Calculated properties

With r2SCAN+rVV10, we obtain for an O atom (in C5H7CuO2; bonded to C and Cu; one of 2 alike) of the adsorbed product of the step Cu(acac)2 → Cu(acac)* + acac* on bare Rh(111) (coverage 1.01 per nm²) (remark: the product may have lower forms) a bonded O–C distance of 1.25 Å, a bonded O–Cu distance of 2.02 Å and a height relative to the topmost heavy atom of the surface before adsorption of 2.9 Å. With r2SCAN ΔSCF on r2SCAN+rVV10 geometries, we obtain for a C atom (bonded to H, 2 C and Ru; one of 5 alike) of intact adsorbed RuCpEt(CO)2 on bare TiN(100) (coverage 0.86 per nm²) (remark: not checked against measurements; the hole is probably overscreened in this small cell; a charge-transfer final state, so the main line may lie higher) a core-level C 1s binding-energy shift (relative to C bonded to H, 2 C and Ru in gaseous RuCpEt(CO)2, after adding the adsorbate-free surface's work function) of -2.45 eV and a final-state (screening) part of the C 1s shift (relative to C bonded to H, 2 C and Ru in gaseous RuCpEt(CO)2, after adding the adsorbate-free surface's work function) of -1.82 eV. Calculations on a free-standing (100) slab of polar orthorhombic (Pca21) HfO₂ with 6 cation layers (polarization along c, HCl adsorbed on both sides, 2 per side per 25 Å² surface cell) with LDA on r2SCAN+rVV10 geometries (remark: not checked against measurements; the bare film is only metastable) yield an average adsorption energy E_ads per HCl molecule, referenced to the clean slab (negative if favourable) of -1.779 eV. Calculations on an O atom (bonded to 3 In; 2.69 Å from the defect) at interstitial H (charge -1; as a hydroxyl; nearest metals In at 2.6 Å, In at 2.7 Å, In at 2.9 Å, In at 3.2 Å and In at 3.2 Å) in In₂O₃ (amorphous) with LAK on r2SCAN geometries (remark: such values missed their lab check; a learned potential made the glass; metals trap two of the electrons, and in HSE06 such forms are almost never as stable as charge +1; includes a lasting rearrangement of the glass) yield a nuclear quadrupole coupling constant C_Q of ¹⁷O of 3.55 MHz. With r2SCAN, we obtain for a vacancy–Be defect pair (V_As–Be_Ga) in CuAu-I ordered InGaAs₂ (P4̄m2, No. 115) (atomically ordered alloy, global-minimum geometry for each charge state q) (remark: one charge would lose its carrier to a band; not checked against measurements) an E(2+/0) - E_VBM of -0.21 eV, a rate of change with pressure of E_T − E_V for the (+2/0) level of -108 meV/GPa and a rate of change with pressure of E_C − E_T for the (+2/0) level of 204 meV/GPa. With r2SCAN on HSE06 geometries, we obtain for an O–Hf defect pair (Oᵢ–Hf_Si) in β-Si₃N₄ (charge -1, spin 1/2, about C1 symmetry, nucleus: N with 3 Si at 1.71 to 1.72 Å, 4.31 Å from the atom with the most spin) (remark: this charge is never the stable one; in a test radical the isotropic part was over 25% off the all-electron value) an isotropic ¹⁴N hfcc of 2.50 MHz and a nitrogen-14 anisotropic hyperfine parameter (A∥ − a)/2 of 1.14 MHz. With HSE06, we obtain for Sr at the Al position in wurtzite AlN (total spin moment of 1 μB in the 0 charge state and 0 μB in the -1 charge state) a mass-weighted atomic displacement between the relaxed 0 and -1 charge states of 2.19 amu^½ Å and a maximum atomic displacement between charge states 0 and -1 of 0.17 Å. With PBEsol ΔSCF on r2SCAN+rVV10 geometries, we obtain for a Zr atom (in C9H17N2Zr; bonded to 2 N and 5 C, and to Ge of the surface) of the adsorbed product of the step Ge-H* + ZrCp(NMe2)3 → Ge-Zr(C5H5)(NMe2)2* + HNMe2 on Ge(100)-(2×1) with the dangling bond of every dimer atom saturated by one H (coverage 0.78 × 10¹⁴ cm⁻²) (remark: its lab check passed, but had no case like this; its calibration, in a metal, may not carry over; the product may have lower forms; less sure for a transition metal in a compound) a binding energy E_b of the zirconium 3d5/2 level with respect to the vacuum level of the surface without adsorbates (calibrated to one measured line) of 184.89 eV.